Calculations on gaseous GaMe(NEt2) (name: (diethylamido)(methyl)gallium) with G0W0@ωB97X-D3(BJ)//ωB97X-D3(BJ) (remark: not checked against measurements) yield a binding energy of occupied level 1 (counted from the highest, with levels of like energy grouped) of 7.2 eV, a binding energy of occupied level 2 (counted from the highest, with levels of like energy grouped) of 8.1 eV, a binding energy of occupied level 3 (counted from the highest, with levels of like energy grouped) of 10.2 eV, a binding energy of occupied level 4 (counted from the highest, with levels of like energy grouped) of 10.7 eV, a binding energy of occupied level 5 (counted from the highest, with levels of like energy grouped) of 12.0 eV and a binding energy of occupied level 6 (counted from the highest, with levels of like energy grouped) of 12.4 eV.
Calculations on a surface Hf atom (bonded to 5 F and 2 O, and to Cl of the adsorbate; 1.1 Å below the adsorbate-free surface's top heavy atom) beside intact adsorbed AlCl3 on fluorinated monoclinic HfO2(-111), with 18.3 F per nm² (coverage 0.76 per nm²) with HSE06 ΔSCF on r²SCAN+rVV10 geometries (remark: its lab check passed, but had no case like this; the surface is metastable, as it has a lower form; its calibration, in a metal, may not carry over; a bond of the surface opens; less sure, as electrons probably drifted into a level that the hole pulls down; less sure for a transition metal in a compound) yield a core-level Hf 4f7/2 binding energy (from the vacuum level of the adsorbate-free surface, calibrated to one measured line) of 26.09 eV.